tetragonal NaSn5 intermetallic (P-421m, #113), Cd-on-Na substitution (Cd_Na), 1 of 4 replaced
functional: DFT (PBEsol)
substitution energy: 1.07 eV

ScHf3Al12 (P4mm), In substituting for Al (site 7 of 8), 1 in 24
functional: PET-MAD-S 1.6 (machine-learned potential)
substitution energy: 0.37 eV

rhombohedral ordered Mg0.6Zn0.4O (R-3m, #166), Al-on-Zn substitution (Al_Zn), 1 of 14 replaced
functional: r²SCAN+D3(BJ)
remark: doubtful
substitution energy: -1.45 eV

4H-Ge, substitutional B (B_Ge) (site 2 of 2), 1 of 32 replaced
functional: PET-MAD-S 1.6 (machine-learned potential)
substitution energy: 0.81 eV